Computed values

Calculations on the reaction O-Sn(tBu)(NMe2)2* + H2O → O-Sn(tBu)(NMe2)(OH)* + HNMe2 (co-reactant's ligand exchange; following O-H* + Sn(tBu)(NMe2)3 → O-Sn(tBu)(NMe2)2* + HNMe2; the grafted Sn is bonded to one O and one OH of the surface) on hydroxylated β-Ga2O3(010) surface (5.8 terminal OH nm⁻², 5.8 bridging OH nm⁻²) (1.37 nm² surface cell) with r2SCAN+rVV10 yield a Bader charge of the reacting Sn atom at the transition state of 2.07 e and a Bader charge of the reacting N atom at the transition state of -1.20 e.